First-principles data

Crystal  Case  Theory  Remark  Harmonic wavenumber [cm-1]
alpha-cristobalite SiO₂ (101) surface carrying 4.9 × 10¹⁴ single silanols/cm²  band of the O-H stretch of weakly hydrogen-bonded OH bonded to Si (the higher in wavenumber of 2 such; one mode per cell) at the reacting site before the step O-HfBr3* + NH3 → O-HfBr2(NH2)* + HBr (earlier: HfBr4 binds at O-H and loses Br as HBr), A_cell = 1.6 nm²  HSE06-D3(BJ)  such values missed their lab check in r2SCAN+rVV10  3861